Simulation summary

Calculations on thermal ALD of RuAl on Al-terminated RuAl(100) from RuF5, then Al(CH3)3, then H2 (doses: 10 Pa for 2 s then 100 Pa for 10 s then 100 Pa for 10 s, with 5 s purges) with a mean-field microkinetic model on r2SCAN+rVV10//rev-vdW-DF2 (worse than guessing on published processes) (remark: this model missed its lab check; saturation is unsure, as dense layers rebuild the surface; no growth of RuAl, with solid AlF3 favoured; that may be false, as this functional puts deposition too far uphill; the co-reactant alone keeps depositing its own metal; not yet steady; a gap in growth may be false, as a full layer can jam in the model) yield a net Al growth per cycle (400 °C) of -0.028 atoms/nm² and a net Ru growth per cycle (400 °C) of 0.00 atoms/nm².
With a mean-field microkinetic model on RPBE//rev-vdW-DF2 (worse than guessing on published processes), we obtain for thermal ALD of TiAl on Al-terminated γ-TiAl(110) from Ti(N(CH3)2)2Cl2, then AlCl3, then H2 (doses: 10 Pa for 2 s then 100 Pa for 10 s then 100 Pa for 10 s, with 5 s purges) (remark: this model missed its lab check; growth from the precursor alone may be false; the model has no sink for the precursor's carbon, so any that stays limits growth; saturation is unsure, as dense layers rebuild the surface; no growth of TiAl; that may be false, as this functional puts deposition too far uphill) a net Al growth per cycle (200 °C) of -0.10 atoms/nm² and a net Ti growth per cycle (200 °C) of -0.10 atoms/nm².